Calculated properties

Task: estimate the r2SCAN+D3(BJ) result for WTa$_2$S$_5$Te [Cm].
Answer: heat of formation -1.02 eV atom⁻¹